Task: estimate the r2SCAN meta-GGA result for the (001) surface of wolframite-type InVO4 (space group P2/c) (7.4 Å film).
Answer: EA 4.84 eV

Task: estimate the HSE06 hybrid DFT result for the (110) NaCl-type LiI surface (4.2 Å thick layer).
Answer: EA 1.90 eV
Experimentally, LiI (Fm-3m) has an electron affinity of 1.4 eV.

Task: estimate the HISS result for the (100) tetragonal ordered In0.4Al0.6Sb surface (space group No. 119) (8.9 Å thick layer).
Answer: EA 3.87 eV

Task: estimate the r2SCAN meta-GGA result for the (110) surface of NaPoSe2 (space group I41/amd) (8.4 Å film).
Answer: EA 4.05 eV

Q: What does N12-SX give for the (100) tetragonal CsLiCdTe2 surface (space group No. 119) (4.6 Å thick layer)?
A: The EA is 2.07 eV.

Q: What does HSE06 hybrid DFT give for the (110) surface of Cu2SnS2Se (space group Cmc21) (11.6 Å film)?
A: The EA is 4.78 eV.

Q: What does DFT-LDA give for a nanosheet of monoclinic YHSe2 (space group No. 11) (number of layers: 1)?
A: The EA is 4.42 eV.

Q: What does DFT-LDA give for the (100) monoclinic TlInSe surface (space group No. 12) (5.4 Å thick layer)?
A: The EA is 3.46 eV.